- non-crystalline InGaZnO4 formed by cooling at 270 kelvin per picosecond, O atom (bonded to 2 In and 2 Zn; 3.76 Å from the defect) at an O vacancy holding two H (charge +2; as one H on metal and a hydroxyl; the missing O was bonded to 1 In, 1 Ga and 2 Zn; nearest metals Ga at 1.8 Å, In at 2.1 Å, Zn at 2.4 Å, Zn at 2.5 Å and In at 3.5 Å): r2SCAN (remark: such values missed their lab check; a learned potential made the glass) oxygen-17 quadrupolar coupling C_Q 3.40 MHz, quadrupolar asymmetry 0.61